[r²SCAN] α-NaFeO2-type SrHfN2: mh (∥ ab) = 0.42 mₑ, effective mass of holes in the c direction = 1.1 mₑ
[r²SCAN] BaHg(SeO3)2 (R-3): mh (∥ ab) = 5.2 mₑ, effective mass of holes in the c direction = 1.4 mₑ
[r²SCAN] Sr2PdTeO6 (C2/m): b-axis hole effective mass = 1.7 mₑ, effective mass of holes in the c direction = 2.6 mₑ
[r²SCAN+U] Ac2NiOsO8 (P-1): hole effective mass at 7° from the normal to the ab plane = 1.0 mₑ, hole mass along an axis tilted 7° from [1−10] = 2.5 mₑ, hole mass along an axis tilted 11° from [110] = 4.7 mₑ
[r²SCAN+rVV10] C4H6NO5Rh (P21/c): hole mass along an axis tilted 2° from [101] = 1.5 mₑ
[r²SCAN] MgSn(PO4)2 (C2/m): b-axis hole effective mass = 1.3 mₑ, hole mass along an axis tilted 10° from [101] = 3.6 mₑ, hole mass along an axis tilted 21° from [10−1] = 8.3 mₑ
[r²SCAN] K3Ti2NbO8 (P-3m1): mh (∥ ab) = 2.3 mₑ, effective mass of holes in the c direction = 2.6 mₑ
[r²SCAN+rVV10] Cs4H2S (I-42d): mh (∥ ab) = 3.7 mₑ, effective mass of holes in the c direction = 1.7 mₑ
[r²SCAN+rVV10] KNaPb2Cl6 (R3): mh (∥ ab) = 0.80 mₑ, effective mass of holes in the c direction = 0.90 mₑ
[r²SCAN] TlAgRhF6 (P312): mh (∥ ab) = 5.0 mₑ, effective mass of holes in the c direction = 8.2 mₑ
[r²SCAN+U] LiCrV(PO4)2(OH)2 (P1): valence-band hole effective mass at an angle of 2° to a = 1.8 mₑ, hole mass 11° off the (010) normal = 6.5 mₑ
[r²SCAN+U] MgTi2O4 (P1): effective mass of holes in the c direction = 3.5 mₑ